{"formula": "ordered PbSi₀.₅Ge₁.₅", "sg": "P3m1", "case": "on the lattice of Sn2SiGe3", "xc": "DFT-PBE", "average DOS within approximately ±0.2 eV of the Fermi level [states/eV per atom]": 0.142}
{"formula": "NbZrN2", "sg": "P3m1", "case": "+2.25% shear strain between [0001] and [1-100]", "xc": "vdW-DF", "average DOS within approximately ±0.2 eV of the Fermi level [states/eV per atom]": 0.738, "average band velocity magnitude at EF [10⁵ m/s]": 2.772, "strain energy [meV atom⁻¹]": 0.874, "shear stress [GPa]": 0.868}
{"formula": "NiAlCo₂", "sg": "P6̄m2", "xc": "DFT-PBEsol", "average DOS within approximately ±0.2 eV of the Fermi level [states/eV per atom]": 1.220, "average band velocity magnitude at EF [10⁵ m/s]": 1.881, "spin polarization near the Fermi level [%]": -63.12, "highest spin magnetic moment among all atomic sites [Bohr magnetons]": 1.411}
{"formula": "Hg₂CuZr", "sg": "F4̄3m", "case": "+2% biaxial strain in the (001) plane", "xc": "DFT-r2SCAN", "average DOS within approximately ±0.2 eV of the Fermi level [states/eV per atom]": 0.397, "average band velocity magnitude at EF [10⁵ m/s]": 5.816, "strain energy [meV atom⁻¹]": 1.685, "mean biaxial stress (tension positive) [GPa]": 1.092}
{"formula": "CuCaP", "sg": "P6₃/mmc", "case": "-0.75% biaxial strain in the (0001) plane", "xc": "DFT-PBE", "remark": "doubtful", "average DOS within approximately ±0.2 eV of the Fermi level [states/eV per atom]": 0.124}
{"formula": "ordered Sn₀.₅Ge₀.₅", "sg": "Fm3̄m", "xc": "DFT-PBE", "average DOS within approximately ±0.2 eV of the Fermi level [states/eV per atom]": 0.551}
{"formula": "Nb₂Zr₃C₅", "sg": "I4/mmm", "case": "at 20 GPa", "xc": "DFT-PBEsol", "average DOS within approximately ±0.2 eV of the Fermi level [states/eV per atom]": 0.287}
{"formula": "L10 GaMn", "sg": "P4/mmm", "xc": "DFT-PBEsol", "average DOS within approximately ±0.2 eV of the Fermi level [states/eV per atom]": 0.463, "average band velocity magnitude at EF [10⁵ m/s]": 5.070, "spin polarization near the Fermi level [%]": -25.92, "highest spin magnetic moment among all atomic sites [Bohr magnetons]": 2.426}
{"formula": "L12 LuAl3", "sg": "Pm-3m", "case": "-1% biaxial strain in the (001) plane", "xc": "DFT-PBEsol", "average DOS within approximately ±0.2 eV of the Fermi level [states/eV per atom]": 0.334, "strain energy [meV atom⁻¹]": 1.946, "mean biaxial stress (tension positive) [GPa]": -1.873}
{"formula": "TiTaAl4", "sg": "Amm2", "xc": "PW91", "average DOS within approximately ±0.2 eV of the Fermi level [states/eV per atom]": 0.415}
{"formula": "WC-type tantalum(IV) carbide", "xc": "DFT-r2SCAN", "average DOS within approximately ±0.2 eV of the Fermi level [states/eV per atom]": 0.778, "average band velocity magnitude at EF [10⁵ m/s]": 3.850}
{"formula": "PbFe₂SrO₆", "sg": "P4/mmm", "xc": "DFT-PBEsol", "average DOS within approximately ±0.2 eV of the Fermi level [states/eV per atom]": 0.223, "spin polarization near the Fermi level [%]": -20.61, "highest spin magnetic moment among all atomic sites [Bohr magnetons]": 2.923}
{"formula": "AuPt₂", "sg": "P3̄m1", "case": "on the lattice of Pt2Pd", "xc": "DFT-r2SCAN", "average DOS within approximately ±0.2 eV of the Fermi level [states/eV per atom]": 1.092, "average band velocity magnitude at EF [10⁵ m/s]": 4.347}
{"formula": "hafnium(III) nitride", "sg": "P6₃/mmc", "case": "started as NiAs type", "xc": "DFT (LDA)", "average DOS within approximately ±0.2 eV of the Fermi level [states/eV per atom]": 0.371, "average band velocity magnitude at EF [10⁵ m/s]": 5.477}
{"formula": "InNiAuMn", "sg": "F4̄3m", "xc": "revTPSS", "average DOS within approximately ±0.2 eV of the Fermi level [states/eV per atom]": 0.527, "average band velocity magnitude at EF [10⁵ m/s]": 6.247, "spin polarization near the Fermi level [%]": -26.79, "highest spin magnetic moment among all atomic sites [Bohr magnetons]": 3.754}
{"formula": "CoPdGeSi", "sg": "Pm", "xc": "DFT-PBEsol", "average DOS within approximately ±0.2 eV of the Fermi level [states/eV per atom]": 0.322}